Calculated properties

* WMoS4 (space group Pc), sheet, 2 layers: LDA E_vac − E_CBM 4.26 eV
* In4AlAs2Sb3 (space group Imm2), (100) surface, 8.9 Å film: GGA-PBEsol E_vac − E_CBM 3.96 eV
* AlZn2NO2(100) surface (space group Cmc21, orthorhombic), 14.2 Å film: HSE06 E_vac − E_CBM 2.96 eV
* Zn2MgO3(11-20) surface (space group P-3m1, trigonal), 7.5 Å film: r²SCAN E_vac − E_CBM 3.97 eV
* Cs2SbOF5(100) surface (space group I4mm, tetragonal), 6.3 Å film: HSE06 E_vac − E_CBM 1.81 eV
* BiCaO2Cl(010) surface (space group P21/m, monoclinic), 6.1 Å film: LDA E_vac − E_CBM 2.59 eV
* ordered In0.25Al0.75P0.75Sb0.25(11-20) surface (space group R3m, rhombohedral), 6.1 Å film: GGA-PBEsol E_vac − E_CBM 5.04 eV
* Zn2CdSe2Te(11-20) surface (space group P3m1, trigonal), 8.4 Å film: SCAN+rVV10 E_vac − E_CBM 3.89 eV
* In3Ga2P2As3 (space group Cm), (010) surface, 6.2 Å film: GGA-PBEsol E_vac − E_CBM 4.72 eV
* BiRuPb2O6(001) surface (space group P21/c, monoclinic), 12.5 Å film: r²SCAN (remark: not the ground state) E_vac − E_CBM 4.22 eV
* ThCr2Si2-type Ru2BaAs2(101) surface (space group I4/mmm, tetragonal), 3.9 Å film: r2SCAN+rVV10 E_vac − E_CBM 4.17 eV
* TiAg2MgS4(100) surface (space group I-4, tetragonal), 11.3 Å film: HSE06 E_vac − E_CBM 4.28 eV
* In4RbI5, (100)-oriented film, about 11 Å thick ({310} on the underlying cubic axes), with Tl for the outermost In: GGA-PBEsol E_vac − E_CBM 2.69 eV
* CsBr3(11-20) surface (space group R-3m, rhombohedral), 9.6 Å film: r2SCAN+D3(BJ)-ATM+SOC E_vac − E_CBM 4.29 eV
* AgLaCs2I6, (10-10)-oriented film, about 7 Å thick, with Br for the outermost I: PBEsol+D3(BJ) E_vac − E_CBM 2.40 eV
* CaK2Br4(100) surface (space group C2/m, monoclinic), 6.1 Å film: GGA-PBEsol E_vac − E_CBM 1.71 eV
* CoRb3H6(110) surface (space group Fm-3m, cubic), 6.0 Å film: r2SCAN+rVV10 E_vac − E_CBM 1.03 eV
* ordered In2S1.5Se1.5 (space group Pm, monoclinic), freestanding sheet, 2 layers: PBEsol+D3 (remark: doubtful) E_vac − E_CBM 4.56 eV
* ZnNaKO2(110) surface (space group C2/c, monoclinic), 9.7 Å film: r2SCAN+D4 E_vac − E_CBM 1.08 eV
* Cd3Hg2STe4 (space group R3m), (11-20) surface, 4.5 Å film: LDA E_vac − E_CBM 3.73 eV
* Pb2SrO2Cl2 (space group C2/m, monoclinic), freestanding sheet, 2 layers: TASK E_vac − E_CBM 2.09 eV
* AlNaP2Se6, neutral antisite Al on the Na sublattice in a sheet, 40-atom cell: HISS E_vac − E_CBM 3.90 eV
* SiAs2, sheet: GGA-PBEsol E_vac − E_CBM 3.90 eV
* LaIn3Bi2 (space group C2/c), (001) surface, 4.6 Å film: HSE06 E_vac − E_CBM 3.99 eV